Calculated properties

amorphous In-Ga-Zn oxide (In:Ga:Zn = 10:1:1), In atom (bonded to 6 O; 3.38 Å from the defect) at interstitial H (charge -1; as a hydroxyl; nearest metals In at 2.4 Å, In at 2.7 Å, In at 2.8 Å, Ga at 2.9 Å and In at 3.4 Å) | r2SCAN (remark: not checked against measurements; a learned potential made the glass; the structure isn't a minimum in HSE06; it may ionize in a larger cell; metals trap two of the electrons, and in HSE06 such forms are almost never as stable as charge +1; includes a lasting rearrangement of the glass; without the cell's charged background, about 0.2 eV higher per unit of positive charge; with the core hole its sign may differ) | initial-state In 1s binding energy relative to the average for indium in the defect-free film: 0.10 eV | defect-induced initial-state shift in the In 1s binding energy of the same atom: 0.12 eV
amorphous In-Zn-O with In:Zn = 1:1, In atom (with a share of the trapped electrons; neighbours O at 2.13, 2.14, 2.19 and 2.33 Å; nearest metal In at 2.92 Å; 2.01 Å from the defect) at an O vacancy (charge 0; the missing O was bonded to 4 In; nearest metals In at 1.4 Å, In at 2.0 Å, In at 2.4 Å, In at 2.5 Å and Zn at 3.3 Å) | r2SCAN (remark: not checked against measurements; a learned potential made the glass; with the core hole its sign may differ) | initial-state In 1s binding energy relative to the average for indium in the defect-free film: 0.50 eV | defect-induced initial-state shift in the In 1s binding energy of the same atom: 0.37 eV
In$_{2}$O$_{3}$ (amorphous), In atom (bonded to 4 O; to 5 O without the defect; 2.51 Å from the defect) at an O vacancy (charge +2; the missing O was bonded to 4 In; nearest metals In at 2.3 Å, In at 2.5 Å, In at 2.5 Å, In at 2.7 Å and In at 3.7 Å) | r2SCAN (remark: not checked against measurements; a learned potential made the glass; without the cell's charged background, about 0.2 eV higher per unit of positive charge; with the core hole its sign may differ) | initial-state In 1s binding energy relative to the average for indium in the defect-free film: 0.03 eV | defect-induced initial-state shift in the In 1s binding energy of the same atom: 0.32 eV
amorphous In-Ga-O with In:Ga = 1:5, In atom (bonded to 6 O; 3.71 Å from the defect) at interstitial H (charge -1; as H on metal; nearest metals Ga at 1.6 Å, Ga at 1.9 Å, Ga at 2.6 Å, Ga at 2.9 Å and Ga at 3.0 Å) | r2SCAN (remark: not checked against measurements; a learned potential made the glass; usually not the lowest form at this charge; without the cell's charged background, about 0.2 eV higher per unit of positive charge; with the core hole its sign may differ) | initial-state In 1s binding energy relative to the average for indium in the defect-free film: -0.03 eV | defect-induced initial-state shift in the In 1s binding energy of the same atom: -0.09 eV
a-InGaZnO$_{4}$ (cooling rate 3 K/ps), In atom (bonded to 5 O; 3.56 Å from the defect) at an O vacancy (charge +2; the missing O was bonded to 2 In and 1 Ga; nearest metals In at 2.0 Å, Ga at 2.1 Å, Ga at 2.5 Å, In at 2.7 Å and Ga at 3.3 Å) | r2SCAN (remark: not checked against measurements; a learned potential made the glass; without the cell's charged background, about 0.2 eV higher per unit of positive charge; with the core hole its sign may differ) | initial-state In 1s binding energy relative to the average for indium in the defect-free film: 0.17 eV | defect-induced initial-state shift in the In 1s binding energy of the same atom: 0.20 eV
amorphous In-Ga-O with In:Ga = 2:1, In atom (bonded to 5 O; 2.98 Å from the defect) at an O vacancy holding two H (charge +2; as one H on metal and a hydroxyl; the missing O was bonded to 1 In and 2 Ga; nearest metals Ga at 2.0 Å, Ga at 2.1 Å, In at 2.4 Å, In at 3.0 Å and Ga at 3.7 Å) | r2SCAN (remark: not checked against measurements; a learned potential made the glass; without the cell's charged background, about 0.2 eV higher per unit of positive charge; with the core hole its sign may differ) | initial-state In 1s binding energy relative to the average for indium in the defect-free film: 0.51 eV | defect-induced initial-state shift in the In 1s binding energy of the same atom: 0.07 eV
amorphous In-Ga-Zn-O (In:Ga:Zn = 3:1:1), In atom (bonded to 4 O; to 5 O without the defect; 2.74 Å from the defect) at an O vacancy (charge +2; the missing O was bonded to 2 In, 1 Ga and 1 Zn; nearest metals Zn at 2.3 Å, In at 2.5 Å, In at 2.7 Å, Ga at 2.9 Å and In at 3.1 Å) | r2SCAN (remark: not checked against measurements; a learned potential made the glass; without the cell's charged background, about 0.2 eV higher per unit of positive charge; with the core hole its sign may differ) | initial-state In 1s binding energy relative to the average for indium in the defect-free film: 0.27 eV | defect-induced initial-state shift in the In 1s binding energy of the same atom: 0.03 eV
amorphous In-Ga-Zn-O (In:Ga:Zn = 2:3:1), In atom (neighbours O at 2.16, 2.20, 2.21, 2.22 and 2.49 Å; H at 1.81 Å; nearest metal Ga at 3.02 Å; 1.81 Å from the defect) at an O vacancy with one H 2.1 Å away (charge -1; as H on metal; the missing O was bonded to 1 In and 2 Ga; the metals nearest to the vacant site are Ga at 1.6 Å, Ga at 1.6 Å, In at 2.3 Å, Ga at 3.5 Å and Ga at 3.8 Å) | r2SCAN (remark: not checked against measurements; a learned potential made the glass; metals trap two of the electrons, and in HSE06 such forms are almost never as stable as charge +1; without the cell's charged background, about 0.2 eV higher per unit of positive charge; with the core hole its sign may differ) | initial-state In 1s binding energy relative to the average for indium in the defect-free film: 0.31 eV | defect-induced initial-state shift in the In 1s binding energy of the same atom: -0.30 eV
amorphous In-Zn oxide (In:Zn = 2:1), In atom (bonded to 5 O; to 6 O without the defect; 3.00 Å from the defect) at an O vacancy with one H 2.8 Å away (charge -1; as H on metal; the missing O was bonded to 3 In; the metals nearest to the vacant site are In at 1.4 Å, Zn at 2.0 Å, Zn at 2.4 Å, In at 2.5 Å and Zn at 3.2 Å) | r2SCAN (remark: not checked against measurements; a learned potential made the glass; the structure isn't a minimum in HSE06; it may ionize in a larger cell; metals trap two of the electrons, and in HSE06 such forms are almost never as stable as charge +1; without the cell's charged background, about 0.2 eV higher per unit of positive charge; with the core hole its sign may differ) | initial-state In 1s binding energy relative to the average for indium in the defect-free film: -0.21 eV | defect-induced initial-state shift in the In 1s binding energy of the same atom: 0.01 eV
amorphous In-Ga-Zn-O (In:Ga:Zn = 4:1:1), In atom (neighbours O at 2.08, 2.10, 2.14, 2.17 and 2.21 Å; nearest metal Zn at 3.16 Å; 2.41 Å from the defect) at an O vacancy (charge +2; the missing O was bonded to 2 In and 1 Ga; nearest metals Ga at 2.2 Å, In at 2.3 Å, In at 2.4 Å, Zn at 3.0 Å and In at 3.0 Å) | r2SCAN (remark: not checked against measurements; a learned potential made the glass; includes a lasting rearrangement of the glass; without the cell's charged background, about 0.2 eV higher per unit of positive charge; with the core hole its sign may differ) | initial-state In 1s binding energy relative to the average for indium in the defect-free film: 0.30 eV | defect-induced initial-state shift in the In 1s binding energy of the same atom: 0.64 eV
amorphous In-Zn-O with In:Zn = 5:1, In atom (bonded to 6 O; 2.09 Å from the defect) at an O vacancy (charge +2; the missing O was bonded to 3 In; nearest metals In at 1.9 Å, In at 2.1 Å, In at 3.0 Å, In at 3.6 Å and In at 3.7 Å) | r2SCAN (remark: not checked against measurements; a learned potential made the glass; includes a lasting rearrangement of the glass; without the cell's charged background, about 0.2 eV higher per unit of positive charge; with the core hole its sign may differ) | initial-state In 1s binding energy relative to the average for indium in the defect-free film: -0.05 eV | defect-induced initial-state shift in the In 1s binding energy of the same atom: 0.11 eV
amorphous In-Ga-Zn-O (In:Ga:Zn = 2:1:1), In atom (bonded to 6 O; 3.56 Å from the defect) at an O vacancy (charge +2; the missing O was bonded to 3 In and 1 Ga; nearest metals In at 2.2 Å, In at 2.3 Å, Ga at 2.4 Å, In at 2.5 Å and In at 3.3 Å) | r2SCAN (remark: not checked against measurements; a learned potential made the glass; without the cell's charged background, about 0.2 eV higher per unit of positive charge; with the core hole its sign may differ) | initial-state In 1s binding energy relative to the average for indium in the defect-free film: 0.41 eV | defect-induced initial-state shift in the In 1s binding energy of the same atom: 0.08 eV
amorphous In-Ga-Zn-O (In:Ga:Zn = 5:1:6), In atom (with a share of the trapped electrons; neighbours O at 2.08, 2.20, 2.24 and 2.25 Å; nearest metal Zn at 2.71 Å; 2.08 Å from the defect) at an O vacancy (charge 0; the missing O was bonded to 3 In and 1 Zn; nearest metals Zn at 1.6 Å, In at 2.1 Å, In at 2.3 Å, In at 2.8 Å and In at 2.9 Å) | r2SCAN (remark: not checked against measurements; a learned potential made the glass; with the core hole its sign may differ) | initial-state In 1s binding energy relative to the average for indium in the defect-free film: 0.01 eV | defect-induced initial-state shift in the In 1s binding energy of the same atom: 0.07 eV
amorphous In-Ga-Zn-O (In:Ga:Zn = 2:1:3), In atom (bonded to 6 O; 3.25 Å from the defect) at interstitial H (charge -1; as H on metal; nearest metals Zn at 1.7 Å, Zn at 1.7 Å, Zn at 2.5 Å, Zn at 2.7 Å and In at 3.0 Å) | r2SCAN (remark: not checked against measurements; a learned potential made the glass; usually not the lowest form at this charge; includes a lasting rearrangement of the glass; without the cell's charged background, about 0.2 eV higher per unit of positive charge; with the core hole its sign may differ) | initial-state In 1s binding energy relative to the average for indium in the defect-free film: -0.04 eV | defect-induced initial-state shift in the In 1s binding energy of the same atom: 0.19 eV
amorphous In-Ga-Zn-O (In:Ga:Zn = 3:2:1), In atom (with a share of the trapped electrons; neighbours O at 2.18, 2.18, 2.19 and 2.37 Å; nearest metal Ga at 2.68 Å; 1.85 Å from the defect) at an O vacancy holding one H (charge -1; as H on metal; the missing O was bonded to 1 In, 2 Ga and 1 Zn; nearest metals Ga at 1.8 Å, In at 1.9 Å, Ga at 2.3 Å, Zn at 2.3 Å and Ga at 3.5 Å) | r2SCAN (remark: not checked against measurements; a learned potential made the glass; metals trap two of the electrons, and in HSE06 such forms are almost never as stable as charge +1; without the cell's charged background, about 0.2 eV higher per unit of positive charge; with the core hole its sign may differ) | initial-state In 1s binding energy relative to the average for indium in the defect-free film: 0.30 eV | defect-induced initial-state shift in the In 1s binding energy of the same atom: 0.20 eV
amorphous In-Ga-Zn oxide (In:Ga:Zn = 5:1:3), In atom (bonded to 6 O; 3.48 Å from the defect) at an O vacancy holding one H (charge +1; as H on metal; the missing O was bonded to 1 In, 1 Ga and 1 Zn; nearest metals Ga at 1.7 Å, Zn at 1.8 Å, In at 2.3 Å, Zn at 3.4 Å and In at 3.5 Å) | r2SCAN (remark: not checked against measurements; a learned potential made the glass; without the cell's charged background, about 0.2 eV higher per unit of positive charge; with the core hole its sign may differ) | initial-state In 1s binding energy relative to the average for indium in the defect-free film: -0.24 eV | defect-induced initial-state shift in the In 1s binding energy of the same atom: 0.01 eV